Calculated properties

CdI2-type HfS2, Ta in an interstitial position (Ta_i), with Δμ_Ta = 0 eV relative to the elemental phase / r²SCAN+rVV10 with HSE06 band edges (remark: a lower state may be missing; not converged with the cell's size; an unsure finite-size correction; not checked against measurements) / energy of formation for net charge +5 with the electron chemical potential at the VBM: -4.38 eV